Calculated properties

crystal  case  functional  remark  result
H/Si(001)-(2×1) with ε∥ = −3.0%  reaction H* + H* → H2(g) (recombinative desorption) at neighbouring atoms of two dimers in one row (Si-H and Si-H), surface supercell of 2.22 nm²  transition-state theory on ωB97M-V//r²SCAN+rVV10  r2SCAN+rVV10 missed its lab check on barriers  log10 of the rate constant of crossing the barrier in s⁻¹ (400 °C) -6.5; log10 of the rate constant of crossing the barrier in s⁻¹ (600 °C) -1.7; log10 of the rate constant of crossing the barrier in s⁻¹ (800 °C) 1.4; log10 of the rate constant of crossing the barrier in s⁻¹ (1000 °C) 3.4
(101)-oriented α-cristobalite SiO2 with 4.9 single surface silanol groups per square nanometer  etch step (*O)3Si(SH) + HF(g) + H2O(g) → (*O)3SiF + H2O(g) + H2S(g) (HF replacing SH, with H2O as the proton's relay), in-plane cell area of 1.63 nm²  transition-state theory on rev-vdW-DF2//r²SCAN+rVV10  r2SCAN+rVV10 missed its lab check on barriers  log10 of the rate constant of crossing the barrier in s⁻¹ (from the adsorbed state, 25 °C) -6.5; log10 of the rate constant of crossing the barrier in s⁻¹ (from the adsorbed state, 250 °C) 1.0; log10 of the rate constant of crossing the barrier in s⁻¹ (from the adsorbed state, 600 °C) 5.0
otherwise H-covered Si(001)-2×1  reaction SnH3* + H* → SnH2* + H2(g) (elimination from an adsorbed fragment; the group's H leaves with the other site's H) at the two atoms of one dimer (Ge-SnH3 and Ge-H), 2.36 nm² cell  transition-state theory on RPBE//r²SCAN+rVV10  not checked against measurements  log10 of the rate constant of crossing the barrier in s⁻¹ (400 °C) 3.1; log10 of the rate constant of crossing the barrier in s⁻¹ (600 °C) 5.6; log10 of the rate constant of crossing the barrier in s⁻¹ (800 °C) 7.2; log10 of the rate constant of crossing the barrier in s⁻¹ (1000 °C) 8.3